DFT results

We ran HISS + one-dimensional multiphonon theory with HSE06 coupling on a H interstitial paired with Al replacing Hf in monoclinic hafnium oxide (P2$_1$/c) (M$_{tot}$ = 1 μ_B at q = -1, M$_{tot}$ = 0 μ_B at q = -2, metastable state at q = -1) (remark: one charge is never the lowest (negative U); it has rearranged away from the named sites; one vibration describes it poorly; the host also self-traps holes; other routes probably dominate; near or past the s-wave limit, so it only shows fast capture; depends on where the coupling is taken; such values missed their lab check badly, and real capture can be far faster) and found that its direct multiphonon capture cross-section at 300 K (hole capture at charge -2) is 1.7e-18 cm².
When As replacing N in beta-silicon nitride (N site in a shell of 3 Si, mean radius 1.73 Å, charge states +2 and +1 with net moments of 0 μB and 1 μB respectively) is calculated with r2SCAN + one-dimensional multiphonon theory with HSE06 coupling (remark: one charge is never the lowest (negative U); depends on where the coupling is taken; such values missed their lab check badly, and real capture can be far faster), the direct multiphonon capture cross-section at 300 K (hole capture at charge +1) is 5.5e-18 cm².
When F replacing C in 4H-silicon carbide (quasi-cubic C site, spin moment 1 μB in charge state +2 and 0 μB in charge state +1) is calculated with DD-r2SCAN + one-dimensional multiphonon theory with HSE06 coupling (remark: one charge is never the lowest (negative U); from an extrapolated curve; such values missed their lab check badly, and real capture can be far faster), the direct multiphonon capture cross-section at 300 K (hole capture at charge +1) is 6.8e-18 cm².
We ran HISS + one-dimensional multiphonon theory with HSE06 coupling on N replacing O in IGZO (InGaZnO$_4$) (P2/m) (cation-ordered structure, O site coordinated by 2 Ga + 2 Zn (mean distance 1.99 Å), total magnetic moment 2 μB for q = +3 and 1 μB for q = +2) (remark: one charge is never the lowest (negative U); the spin is unsure; an unsure charge correction; the repulsion is overstated; such values missed their lab check badly, and real capture can be far faster) and found that its direct multiphonon capture cross-section at 300 K (hole capture at charge +2) is 9.2e-22 cm².
We ran HISS + one-dimensional multiphonon theory with HSE06 coupling on a Ge interstitial in silicon (Si) (M$_{tot}$ = 1 μ_B at q = +1, M$_{tot}$ = 0 μ_B at q = 0, metastable state at q = +1) (remark: one charge is never the lowest (negative U); from an extrapolated curve; such values missed their lab check badly, and real capture can be far faster) and found that its direct multiphonon capture cross-section at 300 K (hole capture at charge 0) is 2e-15 cm².
When W replacing Ga in β-gallium oxide (C2/m) (Ga site in a shell of 6 O, mean radius 2.00 Å, charge states +2 and +1 with net moments of 1 μB and 2 μB respectively) is calculated with r2SCAN + one-dimensional multiphonon theory with HSE06 coupling (remark: from an extrapolated curve; other routes probably dominate; such values missed their lab check badly, and real capture can be far faster), the direct multiphonon capture cross-section at 300 K (electron capture at charge +2) is 1.6e-15 cm².
We ran DD-r2SCAN + one-dimensional multiphonon theory with HSE06 coupling on a H interstitial in gallium nitride (GaN) (spin-polarized, total moment 1 μB at charge state 0 and 0 μB at charge state -1) (remark: one charge is never the lowest (negative U); other routes probably dominate; such values missed their lab check badly, and real capture can be far faster) and found that its direct multiphonon capture cross-section at 300 K (hole capture at charge -1) is 1.4e-22 cm².
When Re on Zr's site in monoclinic ZrO2 (P21/c) (net spin 1 μB at charge -4 and 0 μB at charge -5) is calculated with DD-r2SCAN + one-dimensional multiphonon theory with HSE06 coupling (remark: one charge is never the lowest (negative U); the repulsion is overstated; such values missed their lab check badly, and real capture can be far faster), the direct multiphonon capture cross-section at 300 K (electron capture at charge -4) is 4.1e-21 cm².